r2SCAN+U gives AsF6FeK (space group C2, No. 5) an effective mass of electrons of 2.20 m_e.

DFT-r2SCAN predicts that M-NbO4Y has an effective mass of electrons of 1.90 m_e.

r2SCAN+rVV10 predicts that In3La2Te6Y (space group C2/m, No. 12) has an effective mass of electrons of 0.70 m_e.

r2SCAN+rVV10 gives C2H5N2Cl (space group Cmc21) an effective mass of electrons of 2.90 m_e.

DFT-r2SCAN predicts that Ag3PS4 (space group P-43n, No. 218) has an effective mass of electrons of 0.25 m_e.

r2SCAN+rVV10 predicts that H2Mg5O6 (space group P-3m1, No. 164) has an effective mass of electrons of 0.58 m_e.

r2SCAN+rVV10 predicts that C5H7ClNO4PZn (space group P21/c) has an effective mass of electrons of 29.00 m_e.

DFT-r2SCAN gives Li3O4Rh (space group C2/m, No. 12) an effective mass of electrons of 12.00 m_e.

DFT-r2SCAN predicts that BaRh2Si9 (space group C2/c) has an effective mass of electrons of 0.76 m_e.

r2SCAN+rVV10 gives BrClGa2Te2 (space group Cm, No. 8) an effective mass of electrons of 0.33 m_e.

DFT-r2SCAN predicts that Pm3Sm5N8 (space group R-3m) has an effective mass of electrons of 0.13 m_e.

r2SCAN+rVV10 gives Rb2UPu2S6 (space group C2/m) an effective mass of electrons of 9.90 m_e.

r2SCAN+U gives MnO3Zn (space group Pnma, No. 62) an effective mass of electrons of 0.97 m_e.

r2SCAN+U+rVV10 predicts that InTi2Cl8 (space group C2/m) has an effective mass of electrons of 20.00 m_e.

DFT-r2SCAN predicts that BiCa2GaO6 (space group P21/c, No. 14) has an effective mass of electrons of 0.64 m_e.

DFT-r2SCAN predicts that Ge2N2O (space group Imm2, No. 44) has an effective mass of electrons of 0.34 m_e.

DFT-r2SCAN predicts that EuO4Ru (space group Pbcn, No. 60) has an effective mass of electrons of 8.10 m_e.

r2SCAN+rVV10 gives K2PtTe2 (space group Immm, No. 71) an effective mass of electrons of 0.39 m_e.

r2SCAN+rVV10 gives HoSe4Tl2Y (space group P2/m, No. 10) an effective mass of electrons of 0.90 m_e.

r2SCAN+U predicts that As2CoCu2O8 (space group P-1, No. 2) has an effective mass of electrons of 9.70 m_e.

r2SCAN+rVV10 predicts that SrZn2Cl6 (space group C2/c) has an effective mass of electrons of 0.47 m_e.

r2SCAN+U gives Mn2O6ScTa (space group P21/c, No. 14) an effective mass of electrons of 1.20 m_e.

r2SCAN+rVV10 gives CeCsS2 (space group R-3m, No. 166) an effective mass of electrons of 0.73 m_e.

DFT-r2SCAN gives Ca3(SeO4)(TeO3)2 (space group P21) an effective mass of electrons of 2.20 m_e.

r2SCAN+U predicts that GeO5RbU (space group C2/c, No. 15) has an effective mass of electrons of 3.40 m_e.

r2SCAN+rVV10 gives Bi2SSr4 (space group Cmce, No. 64) an effective mass of electrons of 0.15 m_e.

DFT-r2SCAN gives K3O4Re (space group I-42m, No. 121) an effective mass of electrons of 4.20 m_e.

DFT-r2SCAN gives Ga4O7Sr (space group C2/c, No. 15) an effective mass of electrons of 0.38 m_e.

r2SCAN+rVV10 predicts that Na3Li3MgBr8 (space group R-3m) has an effective mass of electrons of 0.34 m_e.

r2SCAN+rVV10 gives La3AlS6 (space group Cmc21) an effective mass of electrons of 1.10 m_e.

DFT-r2SCAN predicts that La2MgO6Zr (space group R-3, No. 148) has an effective mass of electrons of 3.30 m_e.

r2SCAN+rVV10 gives Au2I4Zn (space group I-42m, No. 121) an effective mass of electrons of 0.20 m_e.